Calculated properties

a (11-21) grain boundary in Ru with S in hole 1 and S in hole 2 and S for its roomy atom and S for its tight atom / PET-MAD (a learned potential, grain ang: 16, relaxed ang: 11) / energy of segregation per defect: -0.88 eV / volume expansion per unit boundary area: 2.89 Å
a Σ3(112) grain boundary in Ir with F in hole 1 / r2SCAN (our DFT code, on a learned potential's structure, mesh ang: 28, transmission mesh ang: 130) / specific resistance: 0.78 fΩ m²
substitutional As on Ge site 6 of plane 4, with 2 Ge and 2 Si nearest neighbors, in wide sample 6 of an amorphous Ti<sub>0.50</sub>(Si,Ge)0.50 contact to Si<sub>0.5</sub>Ge<sub>0.5</sub> / r2SCAN (VASP, unrelaxed, cells: 2) / segregation energy E<sub>seg</sub> from the bulk: -0.64 eV / n-SBH change: -0.459 eV
Ru (10-12) grain boundary with O at interstitial site 1, substitutional C at the loose site and substitutional S at the tight site / LDA (CP2K, on a learned potential's structure, grid ry: 600, mesh ang: 28, transmission mesh ang: 130) / specific resistance: 1.070 fΩ m²
chemisorbed oxygen on V/Ti(0001) capped with one monolayer of Ti / r2SCAN (VASP, free layers: 2, k points: 12, layers: 4) / O adsorption energy at 1/4 ML coverage: -6.49 eV
Sn for Si in plane 3 (site 1, with 1 Ge and 3 Si as neighbours) at a contact of amorphous Ti0.33(Si,Ge)0.67 on Si0.5Ge0.5, sample 3 / r2SCAN meta-GGA / change in volume relative to the undoped structure: 7.56 Å^3 / E<sub>res</sub> after dopant removal: 0.00025 eV / magnitude of the volume change remaining once the dopant is removed: 0.25 Å^3
Mo Σ5(310) GB with C and O interstitials at sites 1 and 3, respectively / LDA (CP2K, on a learned potential's structure) / specific resistance: 1.445 fΩ m²
O adsorbed on monolayer Rh on Ru/Ag(111) under +1.6% strain / r2SCAN (VASP, free layers: 2) / O adsorption energy at 1/4 ML coverage: -2.48 eV / differential O chemisorption energy (1/4 → 1/2 ML): -1.73 eV / E<sub>ads</sub>(O) from 1/2 to 1 ML: -1.19 eV